Computed values

interstitial chlorine in amorphous indium gallium oxide (In:Ga = 1:2), charge -1, as a chloride ion, with Cl bonded to In at 2.50 Å, In at 2.77 Å by r²SCAN (remark: a learned potential made the glass) -> highest defect-mode frequency in the harmonic, fixed-host approximation 302 cm^-1, Bader charge q_Bader of that Cl -0.66 e
interstitial oxygen in amorphous indium gallium zinc oxide (In:Ga:Zn = 4:2:3), charge -2, as an oxide ion, with O bonded to Zn at 1.93 Å, In at 2.11 Å, In at 2.20 Å, In at 2.55 Å by r²SCAN (remark: a learned potential made the glass) -> highest defect-mode frequency in the harmonic, fixed-host approximation 579 cm^-1, Bader charge q_Bader of that O -1.30 e
one added water molecule, intact or split into two hydroxyls, in amorphous Ga-Zn oxide (Ga:Zn = 1:1), charge 0, as two hydroxyls, with O bonded to Zn at 2.01 Å, Zn at 2.04 Å, Zn at 2.07 Å, and O bonded to Zn at 1.95 Å, Zn at 1.97 Å, Zn at 2.15 Å by r²SCAN (remark: a learned potential made the glass) -> highest defect-mode frequency in the harmonic, fixed-host approximation 3740 cm^-1, average Bader effective charge of the O in question -1.25 e
F on O's site in amorphous Ga-Zn oxide (Ga:Zn = 2:1), charge +1, as a fluoride ion, with F bonded to Ga at 1.95 Å, Ga at 2.18 Å by r²SCAN (remark: a learned potential made the glass) -> highest defect-mode frequency in the harmonic, fixed-host approximation 382 cm^-1, Bader charge q_Bader of that F -0.81 e